DFT results

| Crystal | Symmetry | System | Method | Result |
|---|---|---|---|---|
| ordered Ga0.4Al0.6P0.8As0.2 | Cm | V_{Ga}× center (next to 3 As and 1 P), 30-atom supercell, referenced to the pure elements | PET-OMat-S+D3(BJ) (machine-learned potential) | defect formation energy 3.3 eV |
| AsBiSe2Te | R3m | sheet, layer number N = 1 | DFT-LDA | mean electron mass 0.09 electron masses |